According to r²SCAN+D3(BJ), PoSbI in C2/m has a unit cell dimension a of 13.97 Å, a cell parameter along the b axis of 4.330 Å and a c lattice constant of 9.337 Å.

At the DFT-r2SCAN level, Ni3Ge4 in C2/m shows a unit cell dimension a of 11.20 Å, a cell parameter along the b axis of 3.739 Å, a c lattice constant of 4.817 Å, a density of 7.888 g/cm3, an average nearest-neighbour interatomic distance of 2.387 Å and a lattice parameter β (conventional cell) of 103.2 deg.

At the DFT-r2SCAN level, a Mn atom occupying a Ti lattice site (Mn_Ti) in Ti2CrCo in Fm-3m (1/16 substitution) (remark: doubtful) shows a unit cell dimension a of 6.008 Å, an average distance from the impurity site to the 8 nearest atoms of 2.563 Å and a lattice volume change on a per-atom basis of -0.726 %.

According to DFT-r2SCAN, CaLa2Ag6 in P6/mmm has a unit cell dimension a of 8.255 Å, a c lattice constant of 3.731 Å, a density of 7.279 g/cm3, an average nearest-neighbour interatomic distance of 2.933 Å and an avg. distance from Ag to its 3 NNs of 2.752 Å.

At the DFT-r2SCAN level, In7NAs6 in R3m shows a unit cell dimension a of 4.218 Å and a c lattice constant of 72.39 Å.

At the DFT-r2SCAN level, Sc3AlN4 in P2/m shows a unit cell dimension a of 5.406 Å, a cell parameter along the b axis of 3.111 Å and a c lattice constant of 10.31 Å.

At the DFT-r2SCAN level, Hf3N in R-3c shows a unit cell dimension a of 5.561 Å, a c lattice constant of 15.54 Å, a density of 13.16 g/cm3, an average nearest-neighbour interatomic distance of 2.235 Å and a minimum atomic pair distance r_min of 2.235 Å.

According to DFT-r2SCAN, a Se atom occupying a P lattice site (Se_P) (site 1 of 8) in Ga3Al3B2P8 in R3m (1/24 substitution) has a unit cell dimension a of 3.732 Å, a c lattice constant of 73.11 Å, a mean distance between the dopant and the closest atom of 2.039 Å and a lattice volume change on a per-atom basis of 0.998 %.